- GeSb2SeTe3 (Cm): DFT (LDA) formation energy -0.11 eV per atom
- Li2TaNbO6 (C2/m): DFT (LDA) formation energy -2.94 eV per atom
- HfTi4N5 (I4/m): DFT-r2SCAN formation energy -1.97 eV per atom
- LaBiAl2O6 (Fm-3m): DFT-r2SCAN (remark: doubtful: it includes the strain energy of another functional's geometry) formation energy -2.98 eV per atom
- AgNiP2O7 (Cc): PBE+U formation energy -1.98 eV per atom
- Ca6SiGeO2 (Imm2): MACE-MPA-0 (machine-learned potential) formation energy -1.59 eV per atom
- MgLu2TiO6 (P4/mmm): MACE-MPA-0 (machine-learned potential) formation energy -3.01 eV per atom
- BaSrPb2O6 (P4/mmm): DFT-PBE formation energy -1.71 eV per atom
- HgZnTe2 (R3m): DFT-PBE formation energy -0.29 eV per atom
- CsTiSSe (Pmm2): PET-OMat-S (machine-learned potential) formation energy -1.03 eV per atom
- AsGaSe2Te (R3m): PBE+D3(BJ) formation energy -0.17 eV per atom
- In2Ga2N3As (Cm): DFT-PBEsol (remark: doubtful: it includes the strain energy of another functional's geometry) formation energy -0.03 eV per atom
- NbSi4C5 (P3m1): DFT-PBEsol formation energy -0.09 eV per atom
- SnSiGe2 (P-4m2): rVV10 formation energy 0.08 eV per atom
- Ir2CoNiAl4 (P4/mmm): DFT-PBEsol formation energy -0.77 eV per atom
- AgAl3 (C2/m), C2/m starting geometry: WC formation energy -0.03 eV per atom